RPBE//rev-vdW-DF2 run on NH2/Ru(10-11) (remark: the same calculation in rev-vdW-DF2 missed its lab check) finished: formation energy relative to NH3(g) and H2(g) = -0.47 eV
rev-vdW-DF2 run on CHOH* → CH* + OH* on Ir(211) (remark: not checked against measurements) finished: energy of reaction with all species adsorbed separately = -0.69 eV
B2GP-PLYP-D3(BJ)//ωB97X-D3(BJ) run on splitting of a free GeCl2I molecule into neutral GeCl2 and I fragments (remark: not checked against measurements) finished: BDE(0 K) = 0.83 eV
LAK on r²SCAN geometries run on amorphous InGaZnO_x (In/Ga/Zn molar ratio 5/1/3), O atom (bonded to 1 In, 1 Ga and 1 Zn; 3.92 Å from the defect) at interstitial H (charge +1; as a hydroxyl; nearest metals Ga at 2.4 Å, Zn at 2.5 Å, Zn at 2.6 Å, Zn at 3.1 Å and Ga at 3.2 Å) (remark: such values missed their lab check; a learned potential made the glass; includes a lasting rearrangement of the glass) finished: ¹⁷O quadrupolar coupling constant C_Q = 4.57 MHz
r²SCAN with a full core hole run on amorphous InGaZnO_x (In/Ga/Zn molar ratio 2/1/1), O atom (of a hydroxyl; neighbours Zn at 2.01 Å (which has 4 O), In at 2.22 Å (6 O), In at 2.37 Å (7 O); H at 0.967 Å; 0.97 Å from the defect) at interstitial H (charge +1; as a hydroxyl; nearest metals Zn at 2.3 Å, In at 2.6 Å, In at 2.7 Å, In at 2.9 Å and In at 2.9 Å), 1 eV broadening, energy scale calibrated to ZnO's measured peak (remark: such values missed their lab check; a learned potential made the glass) finished: O K-edge absorption onset at a cross section of 0.25 Mb = 533.29 eV, O K-edge XAS intensity-weighted average energy (IWAE, 528–548 eV) = 539.33 eV, X-ray absorption peak energy E_p (O K edge, 1st of 4 peaks) = 535.2 eV, E_peak (O K-edge XAS, 2nd of 4 peaks) = 539.9 eV, energy of the 3rd of 4 peaks in the O K-edge XAS spectrum = 541.9 eV, 4th peak energy in O K-XANES (of 4 peaks) = 546.1 eV
HSE06-D3(BJ)//r²SCAN+rVV10 run on silanol-terminated alpha-quartz SiO2 (0001) surface, 9.7 OH nm⁻², all geminal, etch step (*O)2Si(OH)2 + HF(g) + H2O(g) → (*O)SiF(OH)2 + *OH + H2O(g) (HF breaking the Si-O back bond, with H2O as the proton's relay), 1.44 nm² cell (remark: r2SCAN+rVV10 missed its lab check on barriers) finished: intrinsic barrier from the adsorbed state = 1.57 eV, transition-state energy relative to the separated reactants = 0.56 eV, reverse barrier from the adsorbed products = 0.58 eV
HISS run on m-ZrO2, Os-for-Zr substitution, net spin 2 μB at charge 0 and 1 μB at charge -1 (remark: this method missed its lab check) finished: (−/0) defect level above the top of the valence band = 4.09 eV, (−/0) defect level below the bottom of the conduction band = 2.05 eV
harmonic transition-state theory on optB88-vdW//rev-vdW-DF2 run on cyclo[C(CH)CCHCHCH]* → cyclo[C(CH)CCCHCH]* + H* on Si-terminated PtSi(011) (b < a < c) (remark: the same calculation in rev-vdW-DF2 missed its lab check on barriers) finished: log10 of the forward rate constant in s⁻¹ at 200 °C = -9.1, log10 of the forward rate constant in s⁻¹ at 300 °C = -5.3, log10 of the forward rate constant in s⁻¹ at 400 °C = -2.7, log10 of the reverse rate constant in s⁻¹ at 300 °C, per site at unit coverages = -0.7